First-principles data

r²SCAN with semicore states predicts that a Zn atom (bonded to 4 O at 1.95 to 2.02 Å) in amorphous 1:3:2 indium-gallium-zinc oxide (defect-free, quenched sample 1) (remark: such values missed their lab check; a learned potential made the glass) has a ⁶⁷Zn C_Q of 24.9 MHz.
HSE06 on r²SCAN geometries predicts that a Zn atom (neighbours O at 1.85, 1.90 and 1.94 Å; nearest metal Ga at 2.99 Å; 2.65 Å from the defect) at interstitial H (charge +1; as a hydroxyl; nearest metals Ga at 2.4 Å, Zn at 2.5 Å, Zn at 2.7 Å, Zn at 2.7 Å and Zn at 3.2 Å) in low-density amorphous InGaZnO₄ (4.75 g/cm³) (remark: such values missed their lab check; a learned potential made the glass) has a ⁶⁷Zn C_Q of 51.0 MHz and an asymmetry parameter of the nuclear quadrupole interaction of 0.52.